Compound	System	Theory	Remark	Result
acid dissociation [Ta(OH)4(H2O)2]⁺ ⇌ [TaO(OH)3(H2O)2] + H⁺ in water	-	ωB97M-V/SMD//B3LYP-D4 with 12 explicit outer waters plus a DLPNO-CCSD(T) correction found without them	the same calculation in ωB97M-V/SMD missed its lab check; the method's mean absolute error on like measurements is 1.9 log units	acid dissociation exponent at 25 °C -0.5
the aqueous equilibrium [Zr(OH)(H2O)6]³⁺ + H2O ⇌ [Zr(OH)2(H2O)6]²⁺ + H⁺	-	PBE0-D3(BJ)/SMD//B3LYP-D4 with no outer waters and a literature proton hydration energy	the same calculation in ωB97M-V/SMD missed its lab check; the method's mean absolute error on like measurements is 4.1 log units	acid dissociation exponent at 25 °C -1.7
acid dissociation [WO2F2(H2O)2] ⇌ [WO2F2(OH)(H2O)]⁻ + H⁺ in water	-	PBE0-D3(BJ)/SMD//B3LYP-D4 with no outer waters and a literature proton hydration energy	the same calculation in ωB97M-V/SMD missed its lab check; the method's mean absolute error on like measurements is 4.1 log units	acid dissociation exponent at 25 °C 0.4
B(OH)3(aq) + H2O = B(OH)4⁻ + H⁺	-	r2SCAN-D4/SMD//B3LYP-D4 with 12 explicit outer waters	the same calculation in ωB97M-V/SMD missed its lab check; the method's mean absolute error on like measurements is 2.6 log units	acid dissociation exponent at 25 °C 6.3
the aqueous equilibrium [V(H2O)6]³⁺ ⇌ [V(OH)(H2O)5]²⁺ + H⁺	-	PBE0-D3(BJ)/SMD//B3LYP-D4 with 12 explicit outer waters	the same calculation in ωB97M-V/SMD missed its lab check; the method's mean absolute error on like measurements is 2.2 log units	acid dissociation exponent at 25 °C 2.5
ionization of [Mg(NH2OH)(H2O)5]²⁺ in water to H⁺ and the conjugate base [Mg(NH2OH)(OH)(H2O)4]⁺	ligand, in any protonation state: hydroxylamine	ωB97M-V/SMD//B3LYP-D4 with 12 explicit outer waters	this method missed its lab check; the method's mean absolute error on like measurements is 1.6 log units	acid dissociation exponent at 25 °C 8.0; standard free energy of reaction (ΔG°_r, 25 °C) 45.4 kJ/mol
the aqueous equilibrium [TaF(OH)4(H2O)] ⇌ [TaF(OH)5]⁻ + H⁺	-	r2SCAN-D4/SMD//B3LYP-D4 with no outer waters and a literature proton hydration energy	the same calculation in ωB97M-V/SMD missed its lab check; the method's mean absolute error on like measurements is 4.0 log units	acid dissociation exponent at 25 °C 5.3
[Co(C3H4N2)(H2O)5]³⁺(aq) ⇌ [Co(C3H3N2)(H2O)5]²⁺(aq) + H⁺(aq)	ligand, in any protonation state: imidazole	LC-ωPBE-D3(BJ)/SMD//B3LYP-D4 with no outer waters and a literature proton hydration energy	the same calculation in ωB97M-V/SMD missed its lab check; the method's mean absolute error on like measurements is 4.1 log units; a ligand is largely a radical, so the oxidation state is only formal; a species may have a lower form	acid dissociation exponent at 25 °C -4.3
aqueous deprotonation with ligand loss [YCl2(H2O)6]⁺ → [YCl2(OH)(H2O)4] + H2O + H⁺	-	r2SCAN-D4/SMD//B3LYP-D4 with 12 explicit outer waters	the same calculation in ωB97M-V/SMD missed its lab check; the method's mean absolute error on like measurements is 2.6 log units; a species may have a lower form	acid dissociation exponent at 25 °C 5.5
dissociation of [WO3(H3SiO4)]⁻ into [WO3(H2SiO4)]²⁻ and H⁺ in water	ligand, in any protonation state: silicate	LC-ωPBE-D3(BJ)/SMD//B3LYP-D4 with no outer waters and a literature proton hydration energy	the same calculation in ωB97M-V/SMD missed its lab check; the method's mean absolute error on like measurements is 4.1 log units	acid dissociation exponent at 25 °C 15.6
ionization of [Zn(C2H3N3)(H2O)5]²⁺ in water to H⁺ and the conjugate base [Zn(C2H2N3)(H2O)5]⁺	ligand, in any protonation state: 1,2,4-triazole	ωB97M-V/SMD//B3LYP-D4 with 12 explicit outer waters	this method missed its lab check; the method's mean absolute error on like measurements is 1.6 log units	acid dissociation exponent at 25 °C 8.7; standard free energy of reaction (ΔG°_r, 25 °C) 49.5 kJ/mol
acid dissociation [Cd(H2PO4)(H2O)5]⁺ ⇌ [Cd(HPO4)(H2O)5] + H⁺ in water	ligand, in any protonation state: phosphate	LC-ωPBE-D3(BJ)/SMD//B3LYP-D4 with no outer waters and a literature proton hydration energy	the same calculation in ωB97M-V/SMD missed its lab check; the method's mean absolute error on like measurements is 4.1 log units	acid dissociation exponent at 25 °C 8.2